First-principles data

Compound & Symmetry & Method & Remark & θ$_D$ from elastic constants [K] \\
\hline
K2Mg3PbP4 & C222 & PBEsol & - & 197.6 \\
Cs2KRbSe2 & P-4m2 & PBEsol & - & 118.8 \\
BeMg$_3$SeS$_3$ & #8 & PET-OMat-S (machine-learned potential) & - & 361.6 \\
Zn$_6$S$_3$Se$_2$Te & #157 & PBEsol & - & 291.7 \\
In$_5$AlNP$_5$ & #8 & PET-MAD-S 1.6 (machine-learned potential) & - & 320.0 \\
CsHBrI & #6 & PBEsol & - & 103.0 \\
KSnAs & P3m1 & PBEsol & - & 202.2 \\
ZnHgSe$_2$ & #8 & PET-MAD-S 1.6 (machine-learned potential) & - & 196.8 \\
BaNb$_2$O$_6$ & #55 & PBEsol & - & 451.5 \\
Zn$_2$Ge$_2$PAs$_3$ & #5 & MACE-MPA-0+D3(BJ) (machine-learned potential) & - & 289.7 \\
Ca2ThS4 & Cmmm & SevenNet-0 (machine-learned potential) & - & 263.2 \\
TaNi2Cu & I4/mmm & PBEsol & - & 365.3 \\
Y$_2$Se$_2$Te & #71 & GAM & - & 213.0 \\
Li$_3$YAs$_2$ & #164 & r²SCAN & - & 439.0 \\
SrCaBr2 & R-3m & PBEsol & - & 127.8 \\
Sr$_4$SbBr$_5$ & #12 & PBEsol & - & 147.6 \\
YScIn2N4 & R-3m & PBEsol & - & 530.3 \\
LaYO$_2$Te & #107 & PBEsol & - & 290.1 \\
SrBiAgSe$_3$ & #63 & PBEsol & - & 177.4 \\
RbAlSe$_2$ & #166 & BEEF-vdW & - & 255.7 \\
GaAl3N3P & Amm2 & vdW-DF2 & - & 693.4 \\
Sc$_3$InB$_4$ & #47 & HSE06 & - & 702.8 \\
MgTiIrZn & #216 & PBEsol & - & 319.2 \\
SrCu2Al & R-3m & vdW-DF2 & - & 278.5 \\
CaLaS$_2$ & #166 & PBEsol & - & 359.7 \\
K$_3$Co$_2$BiO$_6$ & #12 & SevenNet-l3i5 (machine-learned potential) & not the ground state & 371.6 \\
Sc2HfLi & P4/mmm & HSE06 & - & 234.5 \\
KNa$_2$PO$_3$S & #8 & PBEsol & - & 365.8 \\
In$_2$AlGa$_3$Sb$_6$ & #1 & MACE-MPA-0 (machine-learned potential) & - & 218.5 \\
Pb$_3$SnO$_6$ & #148 & LDA & - & 327.9 \\
Mg$_4$CdTe$_5$ & #119 & r²SCAN & - & 188.8 \\
Nb$_2$RuAg & #123 & HSE06 & - & 365.1 \\